At the r2SCAN+rVV10 level, cation-codoped polar orthorhombic HfO<sub>2</sub> containing Ca (3.12% of cation sites) and Mo (3.12% of cation sites) (cell and ions relaxed to zero stress, single Hf<sub>30</sub>CaMoO<sub>64</sub> SQS cell, single-domain state, 1 along the long axis, 3 along P measured from the fluorite phase) (remark: not checked against measurements) shows a d33 of -2.0 pm/V, a d31 of -4.2 pm/V, a d32 of -1.9 pm/V, a d15 of -3.0 pm/V, a d24 of 7.2 pm/V and a d<sub>33</sub>,f of a substrate-clamped film along the c axis of -3.79 pm/V.
At the r2SCAN+rVV10 level, HfO<sub>2</sub> (polar orthorhombic, Pca2_1) co-doped with Al on 3.12% and Y on 3.12% of cation sites, with charge-compensating vacancies on 1.56% of the O sublattice (cell and ions relaxed to zero stress, single Hf<sub>30</sub>AlYO<sub>63</sub> SQS cell, single-domain state, 1 along the long axis, 3 along P measured from the fluorite phase) (remark: not checked against measurements) shows a d33 of -2.1 pm/V, a d31 of -3.5 pm/V, a d32 of -1.6 pm/V, a d15 of -2.7 pm/V, a d24 of 7.5 pm/V and a d<sub>33</sub>,f of a substrate-clamped film along the c axis of -3.57 pm/V.
According to GGA-PBEsol, cation-codoped polar orthorhombic HfO<sub>2</sub> containing Ba (3.12% of cation sites) and Ta (6.25% of cation sites) (cell and ions relaxed to zero stress, single Hf<sub>29</sub>Ta<sub>2</sub>BaO<sub>64</sub> SQS cell, single-domain state, 1 along the long axis, 3 along P measured from the fluorite phase) (remark: not checked against measurements) has a d33 of -2.2 pm/V, a d31 of -3.6 pm/V, a d32 of -1.7 pm/V, a d15 of -2.3 pm/V, a d24 of 8.9 pm/V and a d<sub>33</sub>,f of a substrate-clamped film along the c axis of -3.97 pm/V.
At the r²SCAN level, polar o-HfO<sub>2</sub> co-doped with cation-site Y (3.12%) and anion-site F (1.56%) (cell and ions relaxed to zero stress, single Hf<sub>31</sub>YO<sub>63</sub>F SQS cell, single-domain state, 1 along the long axis, 3 along P measured from the fluorite phase) (remark: not checked against measurements) shows a d33 of -1.6 pm/V, a d31 of -3.6 pm/V, a d32 of -1.7 pm/V, a d15 of -3.2 pm/V, a d24 of 6.5 pm/V and a d<sub>33</sub>,f of a substrate-clamped film along the c axis of -3.12 pm/V.